| formula | symmetry | functional | enthalpy of formation [eV per atom] |
|---|---|---|---|
| Ag2CaS2 | P-3m1 | r2SCAN | -1.04 |
| Nb7B4C4 | Immm | r2SCAN | -0.76 |
| GdK2Cl5 | Pnma | r2SCAN+rVV10 | -2.56 |
| Ga3PbO6 | R-3 | r2SCAN | -1.53 |
| Na6Au2Zn | R-3m | r2SCAN | -0.19 |
| GaSc2Te | Cmcm | r2SCAN | -1.02 |
| AlCo2Na3O6 | P-3m1 | r2SCAN+U | -1.98 |
| MgZn2Se3 | Imm2 | r2SCAN+rVV10 | -1.02 |
| Bi2Pb2Ba | R-3m | r2SCAN | -0.50 |
| Hg4PdSr | Cmcm | r2SCAN | -0.40 |
| Cr4PbS8 | F-43m | r2SCAN | -0.84 |
| Ni2Se | P4/nmm | r2SCAN | 0.00 |